Formula; Space group; Case; Method; Remark; Result
Os2Al3; I4/mmm; Al-rich by 0.2 at.%; r²SCAN + dilute-defect thermodynamics; "this method missed its lab check on diffusion in compounds; uses lower magnetic states in which it wasn't relaxed"; effective activation energy at 300 °C of diffusion by the Al vacancy, formation plus migration (along c) 5.27 eV
HfAl; Cmcm; Hf-rich by 0.2 at.%; r²SCAN + dilute-defect thermodynamics; this method missed its lab check on diffusion in compounds; "effective activation energy at 300 °C of diffusion by the Al vacancy, formation plus migration (along c) 2.65 eV; effective activation energy at 300 °C of diffusion by the Hf vacancy, formation plus migration (along c) 5.51 eV; effective activation energy at 300 °C of diffusion by the Hf antisite-vacancy pair, formation plus migration (along c) 2.32 eV; effective activation energy at 300 °C of diffusion by the Al interstitial, formation plus migration (along c) 5.47 eV; effective activation energy at 300 °C of diffusion by the Hf interstitial, formation plus migration (along c) 4.77 eV"
scandium trialuminide (Al3Sc); Pm-3m; Al-rich by 0.2 at.%; RPBE + dilute-defect thermodynamics; the same calculation in r2SCAN missed its lab check on diffusion in compounds; "effective activation energy at 300 °C of diffusion by the Al vacancy, formation plus migration 2.35 eV; effective activation energy at 300 °C of diffusion by the Al antisite-vacancy pair, formation plus migration 3.08 eV; effective activation energy at 300 °C of diffusion by the Sc antisite-vacancy pair, formation plus migration 5.41 eV; effective activation energy at 300 °C of diffusion by the Sc interstitial, formation plus migration 5.68 eV"
nickel monoaluminide (NiAl); Pm-3m; Ni-rich by 0.2 at.%; RPBE + dilute-defect thermodynamics; the same calculation in r2SCAN missed its lab check on diffusion in compounds; "effective activation energy at 300 °C of diffusion by the Al vacancy, formation plus migration 2.54 eV; effective activation energy at 300 °C of diffusion by the Ni vacancy, formation plus migration 3.34 eV; effective activation energy at 300 °C of diffusion by the Al antisite-vacancy pair, formation plus migration 5.53 eV; effective activation energy at 300 °C of diffusion by the Ni antisite-vacancy pair, formation plus migration 2.51 eV; effective activation energy at 300 °C of diffusion by the Ni interstitial, formation plus migration 3.49 eV"
Pd2Al3; P-3m1; Al-rich by 0.2 at.%; RPBE + dilute-defect thermodynamics; the same calculation in r2SCAN missed its lab check on diffusion in compounds; "effective activation energy at 300 °C of diffusion by the Al vacancy, formation plus migration (along c) 2.92 eV; effective activation energy at 300 °C of diffusion by the Al interstitial, formation plus migration (along c) 0.75 eV"
AuAl; P21/m; 0.2 at% Al above stoichiometry, axes chosen so that β = 92°; r²SCAN + dilute-defect thermodynamics; this method missed its lab check on diffusion in compounds; "effective activation energy at 300 °C of diffusion by the Al vacancy, formation plus migration (across (001)) 2.11 eV; effective activation energy at 300 °C of diffusion by the Au interstitial, formation plus migration (across (001)) 3.31 eV"
Ni5Al3; Cmmm; off-stoichiometric with 0.2 at% extra Al, axes chosen so that a < b; PBEsol + dilute-defect thermodynamics; "the same calculation in r2SCAN missed its lab check on diffusion in compounds; a lower path may exist"; "effective activation energy at 300 °C of diffusion by the Al vacancy, formation plus migration (along a) 4.21 eV; effective activation energy at 300 °C of diffusion by the Al antisite-vacancy pair, formation plus migration (along a) 3.04 eV; effective activation energy at 300 °C of diffusion by the divacancy, formation plus migration (along a) 4.21 eV; effective activation energy at 300 °C of diffusion by the Al interstitial, formation plus migration (along a) 4.59 eV"
vanadium trialuminide (Al3V); I4/mmm; D0_22 structure, 0.2 at.% excess V; r²SCAN + dilute-defect thermodynamics; this method missed its lab check on diffusion in compounds; effective activation energy at 300 °C of diffusion by the Al vacancy, formation plus migration (in the basal plane) 2.41 eV
Al5Mo; R-3c; Al-rich by 0.2 at.%; PBEsol + dilute-defect thermodynamics; the same calculation in r2SCAN missed its lab check on diffusion in compounds; "effective activation energy at 300 °C of diffusion by the Al vacancy, formation plus migration (along c) 1.69 eV; effective activation energy at 300 °C of diffusion by the Al antisite-vacancy pair, formation plus migration (along c) 4.64 eV; effective activation energy at 300 °C of diffusion by the Mo antisite-vacancy pair, formation plus migration (along c) 6.28 eV"
Al3Ta; I4/mmm; 0.2 at.% excess Al, D022 structure; r²SCAN + dilute-defect thermodynamics; this method missed its lab check on diffusion in compounds; "effective activation energy at 300 °C of diffusion by the Al vacancy, formation plus migration (along c) 3.52 eV; effective activation energy at 300 °C of diffusion by the Al antisite-vacancy pair, formation plus migration (along c) 6.27 eV; effective activation energy at 300 °C of diffusion by the Ta antisite-vacancy pair, formation plus migration (along c) 7.02 eV; effective activation energy at 300 °C of diffusion by the Al interstitial, formation plus migration (along c) 5.43 eV; effective activation energy at 300 °C of diffusion by the Ta interstitial, formation plus migration (along c) 9.37 eV"
niobium trialuminide (Al3Nb); I4/mmm; D0_22 structure, 0.2 at.% excess Nb; r²SCAN + dilute-defect thermodynamics; this method missed its lab check on diffusion in compounds; "effective activation energy at 300 °C of diffusion by the Al vacancy, formation plus migration (along c) 2.94 eV; effective activation energy at 300 °C of diffusion by the Al antisite-vacancy pair, formation plus migration (along c) 13.74 eV; effective activation energy at 300 °C of diffusion by the Al interstitial, formation plus migration (along c) 5.93 eV"
ZrAl; Cmcm; Al-rich by 0.2 at.%; r²SCAN + dilute-defect thermodynamics; "this method missed its lab check on diffusion in compounds; a lower path may exist"; "effective activation energy at 300 °C of diffusion by the Al vacancy, formation plus migration (along b) 7.81 eV; effective activation energy at 300 °C of diffusion by the Al antisite-vacancy pair, formation plus migration (along b) 4.10 eV; effective activation energy at 300 °C of diffusion by the Zr antisite-vacancy pair, formation plus migration (along b) 7.66 eV; effective activation energy at 300 °C of diffusion by the divacancy, formation plus migration (along b) 6.62 eV"
Cu3Al; Pmmn; off-stoichiometric with 0.2 at% extra Cu, axes chosen so that a < b; r²SCAN + dilute-defect thermodynamics; this method missed its lab check on diffusion in compounds; "effective activation energy at 300 °C of diffusion by the Al vacancy, formation plus migration (along c) 5.49 eV; effective activation energy at 300 °C of diffusion by the Cu vacancy, formation plus migration (along c) 2.04 eV; effective activation energy at 300 °C of diffusion by the Cu interstitial, formation plus migration (along c) 3.35 eV"
Al5W; P6322; W-rich by 0.2 at.%; RPBE + dilute-defect thermodynamics; the same calculation in r2SCAN missed its lab check on diffusion in compounds; "effective activation energy at 300 °C of diffusion by the Al vacancy, formation plus migration (along c) 1.71 eV; effective activation energy at 300 °C of diffusion by the Al antisite-vacancy pair, formation plus migration (along c) 10.13 eV; effective activation energy at 300 °C of diffusion by the Al interstitial, formation plus migration (along c) 4.68 eV"
Cu2Al3; P-3m1; Cu-rich by 0.2 at.%; r²SCAN + dilute-defect thermodynamics; this method missed its lab check on diffusion in compounds; "effective activation energy at 300 °C of diffusion by the Al vacancy, formation plus migration (in the basal plane) 1.22 eV; effective activation energy at 300 °C of diffusion by the Al interstitial, formation plus migration (in the basal plane) 2.17 eV; effective activation energy at 300 °C of diffusion by the Cu interstitial, formation plus migration (in the basal plane) 1.62 eV"
Al8Mo3; C2/m; 0.2 at% Al above stoichiometry, axes chosen so that β = 101°; r²SCAN + dilute-defect thermodynamics; this method missed its lab check on diffusion in compounds; "effective activation energy at 300 °C of diffusion by the Al vacancy, formation plus migration (along a) 3.86 eV; effective activation energy at 300 °C of diffusion by the Al interstitial, formation plus migration (along a) 4.74 eV"
Al2La; Fd-3m; La-rich by 0.2 at.%; r²SCAN + dilute-defect thermodynamics; this method missed its lab check on diffusion in compounds; "effective activation energy at 300 °C of diffusion by the Al vacancy, formation plus migration 1.64 eV; effective activation energy at 300 °C of diffusion by the La vacancy, formation plus migration 3.36 eV; effective activation energy at 300 °C of diffusion by the Al antisite-vacancy pair, formation plus migration 7.93 eV; effective activation energy at 300 °C of diffusion by the La antisite-vacancy pair, formation plus migration 1.72 eV; effective activation energy at 300 °C of diffusion by the divacancy, formation plus migration 4.05 eV; effective activation energy at 300 °C of diffusion by the Al interstitial, formation plus migration 3.67 eV"
CuAl; C2/m; 0.2 at% Al above stoichiometry, axes chosen so that β = 125°; RPBE + dilute-defect thermodynamics; the same calculation in r2SCAN missed its lab check on diffusion in compounds; "effective activation energy at 300 °C of diffusion by the Al vacancy, formation plus migration (along b) 1.71 eV; effective activation energy at 300 °C of diffusion by the Cu vacancy, formation plus migration (along b) 1.23 eV; effective activation energy at 300 °C of diffusion by the Al interstitial, formation plus migration (along b) 1.29 eV; effective activation energy at 300 °C of diffusion by the Cu interstitial, formation plus migration (along b) 1.85 eV"
platinum dialuminide (PtAl2); Fm-3m; Pt-rich by 0.2 at.%; r²SCAN + dilute-defect thermodynamics; this method missed its lab check on diffusion in compounds; "effective activation energy at 300 °C of diffusion by the Al vacancy, formation plus migration 2.86 eV; effective activation energy at 300 °C of diffusion by the divacancy, formation plus migration 4.96 eV; effective activation energy at 300 °C of diffusion by the Al interstitial, formation plus migration 2.17 eV; effective activation energy at 300 °C of diffusion by the Pt interstitial, formation plus migration 2.58 eV"
Al3Y; P63/mmc; Al-rich by 0.2 at.%; r²SCAN + dilute-defect thermodynamics; this method missed its lab check on diffusion in compounds; "effective activation energy at 300 °C of diffusion by the Al vacancy, formation plus migration (along c) 2.94 eV; effective activation energy at 300 °C of diffusion by the Al antisite-vacancy pair, formation plus migration (along c) 3.55 eV; effective activation energy at 300 °C of diffusion by the Y antisite-vacancy pair, formation plus migration (along c) 7.17 eV; effective activation energy at 300 °C of diffusion by the Al interstitial, formation plus migration (along c) 3.26 eV"
OsAl; Pm-3m; 0.2 at.% excess Al; RPBE + dilute-defect thermodynamics; "the same calculation in r2SCAN missed its lab check on diffusion in compounds; uses lower magnetic states in which it wasn't relaxed"; "effective activation energy at 300 °C of diffusion by the Al vacancy, formation plus migration 5.38 eV; effective activation energy at 300 °C of diffusion by the Os vacancy, formation plus migration 3.55 eV; effective activation energy at 300 °C of diffusion by the Al antisite-vacancy pair, formation plus migration 3.30 eV; effective activation energy at 300 °C of diffusion by the Os interstitial, formation plus migration 6.53 eV"
Re2Al; I4/mmm; Al-rich by 0.2 at.%; r²SCAN + dilute-defect thermodynamics; this method missed its lab check on diffusion in compounds; "effective activation energy at 300 °C of diffusion by the Al vacancy, formation plus migration (in the basal plane) 7.05 eV; effective activation energy at 300 °C of diffusion by the Al antisite-vacancy pair, formation plus migration (in the basal plane) 3.75 eV; effective activation energy at 300 °C of diffusion by the Re antisite-vacancy pair, formation plus migration (in the basal plane) 9.79 eV"
Ni2Al3; P-3m1; Al-rich by 0.2 at.%; r²SCAN + dilute-defect thermodynamics; this method missed its lab check on diffusion in compounds; "effective activation energy at 300 °C of diffusion by the Al vacancy, formation plus migration (in the basal plane) 3.96 eV; effective activation energy at 300 °C of diffusion by the Ni vacancy, formation plus migration (in the basal plane) 3.07 eV; effective activation energy at 300 °C of diffusion by the Ni interstitial, formation plus migration (in the basal plane) 3.57 eV"
Al2Sc; Fd-3m; 0.2 at.% excess Al; PBEsol + dilute-defect thermodynamics; the same calculation in r2SCAN missed its lab check on diffusion in compounds; "effective activation energy at 300 °C of diffusion by the Al vacancy, formation plus migration 2.45 eV; effective activation energy at 300 °C of diffusion by the Sc vacancy, formation plus migration 2.06 eV; effective activation energy at 300 °C of diffusion by the Al antisite-vacancy pair, formation plus migration 2.30 eV; effective activation energy at 300 °C of diffusion by the Sc antisite-vacancy pair, formation plus migration 5.33 eV; effective activation energy at 300 °C of diffusion by the divacancy, formation plus migration 3.76 eV"